polar tetragonal (P4mm) PbTiO3(001) slab between the (001) faces of two short-circuited chromium electrodes, 16 cation planes thick, ending in TiO2 below and PbO above, bcc Cr strained to fit the film, abrupt single-domain model, polarized toward the top interface, at the interface that the polarization points away from by r2SCAN+rVV10 (remark: not checked against measurements) → distance along the interface normal from the film's last cations to the 1st electrode layer 2.20 Å, interface-plane rumpling on the electrode side 0.00 Å, Bader charge per unit area of the electrode half nearer the interface 4.11 e/nm², average Bader charge per O atom in the film's outermost O layer -1.23 e, furthest extent of the film's oxygen beyond its last cation layer towards the electrode 0.33 Å
HfS2 (P-3m1) with 5.56% of the S sites occupied by Br (1.7×10²¹ cm⁻³), bulk layered crystal, periodic array of neutral dopants, at the undoped r2SCAN+rVV10 lattice, no spin-orbit coupling by r2SCAN on r2SCAN+rVV10 geometries (remark: the same calculation in HSE06 missed its lab check) → calculated band gap change of the undoped host at the same electron concentration in a jellium background 0.029 eV, Drude effective mass of the pure host with as many conduction electrons on a homogeneous positive background 0.720 m_0, intraband plasma frequency of the pure host at equal electron doping with a homogeneous neutralizing background 1.78 eV
a-In-Zn-O (cation ratio In:Zn = 1:3), Zn atom (bonded to 4 O; 3.19 Å from the defect) at an O vacancy holding one H (charge -1; as H on metal; the missing O was bonded to 1 In and 3 Zn; nearest metals Zn at 1.9 Å, Zn at 2.1 Å, Zn at 2.1 Å, In at 2.2 Å and Zn at 3.1 Å) by LAK on r2SCAN geometries (remark: such values missed their lab check; a learned potential made the glass; it may ionize in a larger cell; metals trap two of the electrons, and in HSE06 such forms are almost never as stable as charge +1) → ⁶⁷Zn quadrupole coupling C_Q (eQV_zz/h) -20.3 MHz
a shorted capacitor of polar (Pca21) Hf0.5Zr0.5O2 (001) between RuAl(110) electrodes, 10 cation planes thick, ordered alloy, CsCl-type RuAl strained to fit the film, abrupt single-domain model, polarization counted from cubic fluorite by HSE06 band edges on the r2SCAN+rVV10 line-up (remark: this method missed its lab check) → n-type Schottky barrier with polarisation pointing away from the interface 2.07 eV, electron Schottky barrier height with polarization pointing toward the interface 2.11 eV, Schottky barrier for holes ΦBp (P away from the contact) 3.70 eV, φBp at the interface where P points from the film into the electrode 3.66 eV
the reaction H2* → 2 H* on Si-terminated IrSi(011) (axes b < a < c) precovered with 8.9 Cl per nm², 1.57 nm² cell by rev-vdW-DF2 (remark: this method missed its lab check on clean surfaces' barriers) → activation energy (Ea) relative to the adsorbed reactant state 0.06 eV, reverse activation barrier from the separately adsorbed products 1.08 eV, ETS − E(gas-phase reactant) -0.06 eV
CO2* → CO* + O* on Ir(111) at a CO precoverage of 3.9 nm⁻², 1.03 nm² cell by harmonic transition-state theory on r2SCAN+rVV10//rev-vdW-DF2 (remark: the same calculation in rev-vdW-DF2 missed its lab check on clean surfaces' barriers) → log10 k_fwd (s⁻¹) at 200 °C 4.3, log10 k_fwd (s⁻¹) at 300 °C 5.4, log10 k_fwd (s⁻¹) at 400 °C 6.2, 300 °C reverse rate constant per site at unit coverages, log10(k/s⁻¹) 0.4, log₁₀ of the reaction probability per gas-surface collision at 300 °C, without blocking by the layer -6.5
bare Nb(110), reaction CoCp(CO)2 → Co(C5H5)(CO)* + CO* (dissociative adsorption), 1.23 nm² cell by transition-state theory on rev-vdW-DF2//r2SCAN+rVV10 (remark: r2SCAN+rVV10 missed its lab check on barriers; a higher saddle may lie on the way) → log10 of the surface reaction rate constant in s⁻¹, starting from the adsorbed state, at 100 °C 5.8, log10 of the surface reaction rate constant in s⁻¹, starting from the adsorbed state, at 200 °C 7.4, log10 of the surface reaction rate constant in s⁻¹, starting from the adsorbed state, at 300 °C 8.4, log10 of the surface reaction rate constant in s⁻¹, starting from the adsorbed state, at 400 °C 9.1
OSG (SiCOH) with one methyl group per Si atom (modeled as Si22C22O33H66), reaction Si-CH3 + H2S → Si-SH + CH4 of one molecule with one Si-CH3 bond, at one 1.84 Å bond picked as typical, with the attacked Si bonded to O at 1.62, O at 1.63, O at 1.63 and C at 1.84 Å, and the leaving C to 3 H and 1 Si at angles of 111°, 111° and 111° to the bond by transition-state theory on r2SCAN+rVV10 (remark: not checked against measurements; the glass is a bond-switching model; no tunnelling or back reaction) → log₁₀ A (pre-exponential factor A in s⁻¹, with zero-point correction, 900 °C) 12.1
amorphous In-Ga oxide (In:Ga = 1:2), O atom (bonded to 1 In and 2 Ga; 2.63 Å from the defect) at interstitial H (charge -1; as a hydroxyl; nearest metals Ga at 2.5 Å, Ga at 2.6 Å, In at 2.8 Å, In at 3.0 Å and In at 3.1 Å) by HSE06 on r2SCAN geometries (remark: such values missed their lab check; a learned potential made the glass; metals trap two of the electrons, and in HSE06 such forms are almost never as stable as charge +1; includes a lasting rearrangement of the glass) → nuclear quadrupole coupling constant C_Q of ¹⁷O 5.63 MHz
AlN (space group F-43m), tellurium replacing nitrogen at the intrinsic stacking fault on the (111) plane, charge +1 by PBEsol on rescaled r2SCAN geometries (VASP) (remark: not checked against measurements; uncertain by about 0.02 eV from the potential step across the fault) → dopant segregation energy at the site closest to the fault plane, taken from the side of the polar fault with the lower dopant energy, negative values meaning segregation is favored 0.578 eV, dopant segregation energy at the most favorable site near the fault, taken from the side of the polar fault with the lower dopant energy, negative values meaning segregation is favored -0.227 eV
gaseous AlOF2, name: difluorooxoaluminium by binary-encounter-Bethe (BEB) theory on G0W0 levels//ωB97X-D3(BJ) (remark: not checked against measurements) → energy of the electron-impact ionisation cross-section maximum 104 eV
gaseous Sc(CH3NC(CH2)NCH3)Cp2 by ωB97M-V//ωB97X-D3(BJ) → 2S+1 (ground state) 2
hydroxylated monoclinic HfO2(001), with 7.6 bridging OH per nm², then modified (OH replaced by Br: 0.9 per nm²), recoil ejection of HfBr from the surface, kick along the outward normal to the group HfBr as a whole, which has 6 Hf-O bonds to the surface and whose Hf lies 2.44 Å below the highest atom, 1.06 nm² cell at 0 K by PBEsol on r2SCAN geometries (remark: not checked against measurements) → energy cost of removing a neutral HfBr group with both fragment and surface held rigid 21.43 eV
N/Ru(10-15) (stepped surface), 1.0 N atoms/nm², most stable site by RPBE on rescaled rev-vdW-DF2 geometries (remark: the same calculation in rev-vdW-DF2 missed its lab check on pure metals) → energy change on dissociating gaseous NH3 into one N adatom and 3/2 H2(g) (negative if energy is released) -0.13 eV
Si–C bond oxidation by H2SO5 in aqueous solution for the Si(OH)F2-CH3 cluster model of low-k organosilicate glass, 3 further explicit waters, etchant at 1 mol/L, its parts already together, multistep oxidation by ωB97M-V/SMD//B3LYP-D4 (remark: this method missed its lab check; the change with temperature is unreliable; B3LYP-D4 and ωB97M-V disagree, so the saddle may be misplaced; probably too high, as this functional overestimates saddles with a long O-O bond) → ΔG‡ at 80 °C (maximum rise in G from the reactants or any prior minimum) 164.1 kJ/mol, per-bond log10 TST rate (rate in s⁻¹) for 1 M preassociated etchant at T = 80 °C -11.4, ΔG‡ at 130 °C (maximum rise in G from the reactants or any prior minimum) 173.5 kJ/mol, per-bond log10 TST rate (rate in s⁻¹) for 1 M preassociated etchant at T = 130 °C -9.6
reaction Hf(NH2)Cp2* + H* → Hf(NH2)(Cp)* + CpH* on Hf/N-terminated HfN(100) by optB88-vdW//rev-vdW-DF2 (remark: this method puts whole depositions too far uphill) → energy of reaction with all species adsorbed separately 0.13 eV
a-In-Zn-O (cation ratio In:Zn = 2:1), In atom (neighbours O at 2.09, 2.12, 2.15, 2.21 and 2.28 Å; nearest metal Zn at 3.25 Å; 2.61 Å from the defect) at interstitial H (charge +1; as a hydroxyl; nearest metals In at 2.6 Å, In at 2.6 Å, In at 2.6 Å, In at 2.7 Å and Zn at 2.8 Å) by LAK ΔSCF on r2SCAN geometries (remark: not checked against measurements; a learned potential made the glass; includes a lasting rearrangement of the glass; without the cell's charged background, about 0.2 eV higher per unit of positive charge) → In 3d core-level shift (CLS) from the mean In binding energy in the pristine film 0.64 eV
La2Si2O7 (amorphous), one N2 molecule, at one cell's lowest site, centred 2.74 Å from the nearest atom of the undisturbed glass, closest contact N to O 2.70 Å by rev-vdW-DF2 on r2SCAN+rVV10 geometries (remark: not checked against measurements; a learned potential made the glass) → incorporation energy relative to the isolated gas species (negative if bound) -0.13 eV
θ-Al2O3 (space group C2/m), F on O's site next to N on O's site, charge +1, spin 1/2, on the O site with 3 Al at a mean 1.83 Å and the O site with 3 Al at a mean 1.79 Å, about C1 symmetry, nucleus: F with 2 Al at 1.80 to 2.09 Å, part of the defect, 2.79 Å from the atom with the most spin by HSE06 → ∫(ρ↑ − ρ↓) dV over the atom's Voronoi cell 0.003 electrons, integrated p spin density inside the atomic PAW sphere 0.002 electrons
ferroelectric Pca2_1 HfO2(111) film sandwiched between Ru(0001) electrodes under short-circuit conditions, 6 cation planes thick, hcp Ru strained to fit the film, abrupt single-domain model, polarization counted from cubic fluorite, with 1/2 O removed and 1/2 N added for each outermost cation at its top interface, polarized away from the top interface by r2SCAN+rVV10 (remark: not checked against measurements) → zero-field out-of-plane polarisation of the structure at the film centre, referenced to the cubic fluorite phase 34.7 μC/cm², electric flux density D at mid-thickness of the film 35.7 μC/cm², mid-film strain along the film normal, referenced to bulk with identical in-plane lattice constants 0.0 %, mean bulk cation–anion polar displacement along the out-of-plane direction 0.17 Å
otherwise clean silicon (001) surface with (2×1) terraces separated by rebonded SB steps, reaction CH3* + H* → CH4(g) (recombinative desorption) at the two atoms of the upper terrace's last dimer (Si-CH3 and Si-H), 4.73 nm² cell by rev-vdW-DF2//r2SCAN+rVV10 (remark: not checked against measurements; its electronic state is in doubt; the steps were kept buckled, though a level form with spins is lower in some methods) → reaction energy with products still adsorbed 1.49 eV
clean Cu2O(111), N atom (bonded to 2 C and Si, and to Cu of the surface) of intact adsorbed SiMe3(NMe2), coverage 0.81 per nm² by PBEsol ΔSCF on r2SCAN+rVV10 geometries (remark: not checked against measurements; another termination may be more stable; the surface is metastable, as it has a lower form) → N 1s core-level shift relative to N bonded to 2 C and one Si in gas-phase SiMe3(NMe2) 1.12 eV
Ge(100)-(2×1):H,OH (one of each per dimer, OH at the same end of every dimer in a row), band of the Ge-O stretch of OH bonded to Ge (4 modes per cell) at the reacting site before the step O-H* + HfCl4 → O-HfCl3* + HCl, 1.3 nm² cell by rev-vdW-DF2 → harmonic freq. (intensity-weighted avg.) 621 cm-1
adsorbate-free Ge0.875Sn0.125(001)-(2×1) with its in-plane lattice constrained to that of Ge (−1.9%), reaction SiH3CH3(g) → SiH2CH3* + H* (dissociative adsorption) at the two atoms of one dimer (bare Ge and bare Ge), 2.56 nm² cell by transition-state theory on rev-vdW-DF2//r2SCAN+rVV10 (remark: r2SCAN+rVV10 missed its lab check on barriers; a lower path may exist; one random arrangement of the alloy) → log10 of the reaction rate per free site in s⁻¹ from the gas at 1 Torr and 300 °C -1.9, log10 of the reaction rate per free site in s⁻¹ from the gas at 1 Torr and 400 °C -1.3, log10 of the reaction rate per free site in s⁻¹ from the gas at 1 Torr and 500 °C -0.9, log10 of the surface reaction rate constant in s⁻¹, starting from the adsorbed state, at 300 °C 5.4, log10 of the surface reaction rate constant in s⁻¹, starting from the adsorbed state, at 400 °C 6.4, log10 of the surface reaction rate constant in s⁻¹, starting from the adsorbed state, at 500 °C 7.2
SnSSe on SnSe2 with the S plane at the interface (S-Sn-Se upward), AbC AbC stacking, sites lettered from the bottom, anions in capitals, strained to a common lattice by HSE06 on r2SCAN+rVV10 geometries (remark: not checked against measurements) → calculated band gap Eg 1.24 eV
interstitial hydrogen in amorphous indium aluminum zinc oxide (In:Al:Zn = 3:1:2), mean over 3 sites with 1 In + 1 Zn around the site by HSE06 (remark: a learned potential made the glass; not checked against measurements; in r2SCAN it would probably ionise first at some sites; a larger cell would probably lower r2SCAN's barrier at most sites) → lowest Eb, metal-bound H → OH, single hop, charge -1 0.81 eV
(10-10) face of GaN with one F adsorbed on each topmost Ga site and one H on each topmost N site, etch step *GaF + HCl(g) → *GaF-Cl + H (on 1 N) (HCl splitting its H-Cl bond), 0.99 nm² cell by r2SCAN+rVV10 (remark: charges from the smooth valence density) → Bader charge QB (reacting N, TS) -1.58 e, Bader charge QB (reacting Ga, TS) 1.75 e, Bader charge QB (reacting Cl, TS) -0.51 e, Bader charge QB (reacting H, TS) 0.35 e
a-Ga-Zn-O (cation ratio Ga:Zn = 2:1), Zn atom (bonded to 4 O; to 5 O without the defect; 3.13 Å from the defect) at an O vacancy with one H 3.0 Å away (charge -1; as H on metal; the missing O was bonded to 2 Ga and 2 Zn; the metals nearest to the vacant site are Ga at 1.1 Å, Ga at 1.7 Å, Zn at 2.5 Å, Ga at 3.2 Å and Zn at 3.4 Å) by HSE06 on r2SCAN geometries (remark: such values missed their lab check; a learned potential made the glass; metals trap two of the electrons; includes a lasting rearrangement of the glass) → ⁶⁷Zn quadrupole coupling C_Q (eQV_zz/h) -13.0 MHz
3C-SiC (space group F-43m), W on Si's site, net spin 1 μB at charge +1 and 2 μB at charge 0 by r²SCAN (remark: this method missed its lab check) → (+/0) charge transition level above the VBM 1.38 eV, (+/0) charge transition level below the CBM 0.34 eV [lab value: SiC (4H, P63mc): defect level below the conduction band = 1.45 eV (for W, deep donor (+/0), approximate optical photoionization threshold, photo-induced absorption threshold)]
a-In-Ga-O (cation ratio In:Ga = 2:1), O atom (of a hydroxyl; neighbours Ga at 1.90 Å (which has 5 O), In at 2.08 Å (5 O); H at 0.987 Å; 0.99 Å from the defect) at interstitial H (charge +1; as a hydroxyl; nearest metals Ga at 2.5 Å, In at 2.7 Å, In at 2.8 Å, Ga at 3.1 Å and In at 3.1 Å) by r²SCAN (remark: such values missed their lab check; a learned potential made the glass; includes a lasting rearrangement of the glass) → nuclear quadrupole coupling constant C_Q of ¹⁷O 7.18 MHz, electric field gradient asymmetry parameter 0.66
S on O's site near the interface of amorphous HfO2 on monolayer MoS2, 0.9 Å into the amorphous HfO2 from interface 2, at a site bonded to 3 Hf by HSE06+D3(BJ) (remark: one site in one model) → net spin polarization N↑ − N↓ in charge state +1 1 Bohr magnetons, shortest interatomic distance from the S atom to a bonded neighbor, S, charge state +1 2.425 Å, IAO-based partial atomic charge on S at total charge +1 -0.44 e, largest atomic Hirshfeld spin population, on S, charge state +1 0.41 Bohr magnetons
reaction Al(CH3)2Cl* → Al(CH3)Cl* + CH3* on Al/Ni-terminated NiAl(110) precovered with 3.0 (EtCp) per nm², 1.64 nm² cell by optB88-vdW//rev-vdW-DF2 (remark: the same calculation in rev-vdW-DF2 missed its lab check on clean surfaces' barriers; it may split as it lands) → activation energy (Ea) relative to the adsorbed reactant state 1.60 eV